First-principles data

We ran ωB97M-V//r2SCAN+rVV10 on the reaction Co(CO)3(NO) → Co(CO)2(NO)* + CO at a full inhibitor layer of (dimethylamino)trimethylsilane (bound by SiMe3(NMe2) + H* → SiC3H9* + C2H7N; 2.8 per nm²), less one molecule per cell, on amorphous SiO2 with 4.1 OH per 100 Å² of surface (1.45 nm² periodic slab model) (remark: not checked against measurements; its electronic state is in doubt; one patch of a glass that a learned potential made; the slab has a lower form) and found that its reaction energy (from the separated reactants to the adsorbed products) is 0.42 eV and its reaction energy (from the separated reactants to the separated products) is 0.55 eV.
When the reaction Al(iBu)3 → C12H26Al* + H* (by C-H scission; Al(iBu)3 = triisobutylaluminium) at a full inhibitor layer of aniline (bound by aniline → C6H6N* + ½ H2; 2.7 per nm²) on bare W(110) (1.48 nm² cell, gas at 10 Pa) is calculated with transition-state theory on rev-vdW-DF2//r2SCAN+rVV10 (remark: not checked against measurements; assumes that the H is carried off; with estimated vibrations), the log10 of the net rate per site in s⁻¹, ignoring competing reactions (150 °C) is -8.3, the log10 of the net rate per site in s⁻¹, ignoring competing reactions (250 °C) is -7.5 and the log10 of the net rate per site in s⁻¹, ignoring competing reactions (350 °C) is -6.8.
When the reaction Hf(NMe2)4 → HfC8H24N4(H)* (in which the surface's O-H bond parts, with what it took from the surface in brackets; Hf(NMe2)4 = tetrakis(dimethylamido)hafnium) at a full inhibitor layer of (dimethylamino)dimethyl(3,3,3-trifluoropropyl)silane (bound by SiMe2(C2H4CF3)(NMe2) + H* → SiC5H10F3* + C2H7N; 1.7 per nm²), less one molecule per cell, on amorphous HfO2 with 6.7 OH per 100 Å² of surface (1.19 nm² periodic slab model) is calculated with r2SCAN+rVV10 (remark: not checked against measurements; a product has no bond to the surface, and might desorb; one patch of a glass that a learned potential made), the reaction energy (from the separated reactants to the adsorbed products) is -1.25 eV.
We ran optB88-vdW//r2SCAN+rVV10 on the reaction HfCp(NMe2)3 → C11H22HfN3* + H* (by C-H scission; HfCp(NMe2)3 = (cyclopentadienyl)tris(dimethylamido)hafnium) at a full inhibitor layer of (dimethylamino)dimethyl(octyl)silane (bound by SiMe2(nOct)(NMe2) → SiC12H28N* + ½ H2; 1.3 per nm²) on bare Cu(111) (1.48 nm² cell) (remark: not checked against measurements; the inhibitors move aside, over an unknown barrier) and found that its transition-state energy (relative to the separated reactants) is 0.48 eV, its activation barrier (from the adsorbed state) is 1.48 eV and its shift of the transition-state energy by the inhibitor (inhibited less uninhibited surface, each at its best site) is 1.01 eV.
We ran transition-state theory on rev-vdW-DF2//r2SCAN+rVV10 on the reaction N-H* + Ru(tmm)(CO)3 → N-Ru(CO)3(tmm·H)* (Ru(tmm)(CO)3 = tricarbonyl(trimethylenemethane)ruthenium) at a full inhibitor layer of pinacolborane (bound by HBpin + H* → BC6H12O2* + H2; 1.7 per nm²) on non-crystalline Si3N4 with 4.3 surface NH2 and 4.3 surface NH per square nanometer (1.16 nm² supercell, gas pressure 10 Pa) (remark: not checked against measurements; its edge-sharing tetrahedra may be unusually reactive; one patch of a glass that a learned potential made; the product can fall back, so it assumes a further step that takes 1 s; the slab has a lower form; with estimated vibrations) and found that its log10 of the net rate per site in s⁻¹, ignoring competing reactions (150 °C) is -19.4, its log10 of the net rate per site in s⁻¹, ignoring competing reactions (250 °C) is -18.3 and its log10 of the net rate per site in s⁻¹, ignoring competing reactions (350 °C) is -17.5.
When the reaction Ru(tmm)(CO)3 → Ru(tmm)(CO)2* + CO* (Ru(tmm)(CO)3 = tricarbonyl(trimethylenemethane)ruthenium) at a full inhibitor layer of iodoethane (bound by EtI → C2H5* + I*; 1.7 per nm²) on bare TiN(100) (1.78 nm² cell) is calculated with optB88-vdW//r2SCAN+rVV10 (remark: not checked against measurements; an unconfirmed saddle), the transition-state energy (relative to the separated reactants) is -0.28 eV and the shift of the transition-state energy by the inhibitor (inhibited less uninhibited surface, each at its best site) is 0.29 eV.
We ran rev-vdW-DF2//r2SCAN+rVV10 on MoF6 adsorbed on a full inhibitor layer of pyridine (bound by pyridine → C5H4N* + ½ H2; 4.6 per nm²) on bare Mo(110) slab (1.54 nm² periodic slab model) (remark: not checked against measurements; the adsorbed precursor is ionized, so this holds only at about one per cell) and found that its molecular adsorption energy (negative if bound) is -1.99 eV.
When the reaction Ru(chd)(CO)3 → Ru(chd)(CO)3* (between the inhibitors; Ru(chd)(CO)3 = tricarbonyl(1,3-cyclohexadiene)ruthenium) at a full inhibitor layer of (dimethylamino)trimethylsilane (bound by SiMe3(NMe2) → SiC5H14N* + ½ H2; 1.9 per nm²) on bare Ru(0001) slab (1.57 nm² supercell, gas pressure 10 Pa) is calculated with transition-state theory on r2SCAN+rVV10 (remark: not checked against measurements; from a constrained structure, not a true saddle; may include the layer's own decomposition; the inhibitors move aside, over an unknown barrier; the top may be a constrained point on the way into the layer; with estimated vibrations), the log10 of the net rate per site in s⁻¹, ignoring competing reactions (150 °C) is 4.2.
When the reaction RuCp2 → Ru(C5H5)* + C5H5* (opening one of the surface's Si-Si bonds; RuCp2 = bis(cyclopentadienyl)ruthenium) on H-passivated Si(110) with a single H bonded to every outermost Si atom (1.25 nm² periodic slab model) is calculated with ωB97M-V//r2SCAN+rVV10 (remark: not checked against measurements; the product isn't quite the equation's), the reaction energy (from the separated reactants to the adsorbed products) is 1.04 eV.
We ran transition-state theory on rev-vdW-DF2//r2SCAN+rVV10 on the reaction Ge-H* + RuO4 → Ge-(RuO4·H)* on Si0.5Ge0.5(100)-(2×1), with one H on each dimer atom (1.22 nm² cell, gas at 10 Pa) (remark: this method missed its lab check on sticking probabilities; a lower, reacted state exists; one random arrangement of the alloy; with estimated vibrations) and found that its log10 of the rate constant of the reaction from the adsorbed state in s⁻¹ (250 °C) is 11.9.
We ran rev-vdW-DF2//r2SCAN+rVV10 on the reaction hexyne → C6H9* + H* (by C-H scission, with the H going to the surface's N; hexyne = 3-hexyne) on bare cubic TaN(100), distorted (1.54 nm² cell) (remark: not checked against measurements; a structure isn't fully relaxed; its electronic state is in doubt; other bonds change too; the ideal slab's distortion is peculiar to this cell) and found that its reaction energy (from the separated reactants to the adsorbed products) is -1.79 eV.
When the reaction O-H* + WCl5 → O-WCl4* + HCl at a full inhibitor layer of bis(dimethylamino)dimethylsilane (bound by SiMe2(NMe2)2 + H* → SiC4H12N* + C2H7N; 1.8 per nm²) on amorphous Al2O3 with 7.2 OH per 100 Å² of surface (1.11 nm² supercell, gas pressure 10 Pa) is calculated with transition-state theory on r2SCAN+rVV10 (remark: not checked against measurements; from a constrained structure, not a true saddle; one patch of a glass that a learned potential made; the slab has a lower form; the top may be a constrained point on the way into the layer; with estimated vibrations), the log10 of the net rate per site in s⁻¹, ignoring competing reactions (250 °C) is 1.2, the log10 of the net rate per site in s⁻¹, ignoring competing reactions (400 °C) is 0.7 and the log10 of the net rate per site in s⁻¹, ignoring competing reactions (550 °C) is 0.5.
When HfCl4 adsorbed on a full inhibitor layer of aniline (bound by aniline → C6H6N* + ½ H2; 3.0 per nm²) on bare Rh(111) slab (0.99 nm² supercell, gas pressure 10 Pa) is calculated with transition-state theory on r2SCAN+rVV10 (remark: not checked against measurements; r2SCAN+rVV10's magnetism here may be an artefact; with estimated vibrations), the log10 of the equilibrium fractional coverage by the intact molecule, ignoring reactions (250 °C) is -3.7.
We ran r2SCAN+rVV10 on the reaction Ru(acac)2(CO)2 → C12H13O6Ru* + H* (by C-H scission; Ru(acac)2(CO)2 = bis(acetylacetonato)dicarbonylruthenium) on bare Co(0001) (1.47 nm² cell) (remark: not checked against measurements) and found that its reaction energy (from the separated reactants to the adsorbed products, with the surface annealed) is -2.82 eV.
When the reaction RuCpEt(CO)2 → Ru(C5H5)Et(CO)* + CO (RuCpEt(CO)2 = dicarbonyl(cyclopentadienyl)(ethyl)ruthenium) on wz-CoO(0001) with 5.7 bridging OH nm⁻², as a model of the native oxide on cobalt (1.40 nm² supercell, gas pressure 10 Pa) is calculated with transition-state theory on r2SCAN+rVV10 (remark: this method missed its lab check on sticking probabilities; a higher saddle may lie on the way; other bonds change too; with estimated vibrations), the log10 of the net rate per site in s⁻¹, ignoring competing reactions (150 °C) is -13.1, the log10 of the net rate per site in s⁻¹, ignoring competing reactions (250 °C) is -11.0, the log10 of the net rate per site in s⁻¹, ignoring competing reactions (350 °C) is -9.5 and the log10 of the net rate per site in s⁻¹, ignoring competing reactions (450 °C) is -8.4.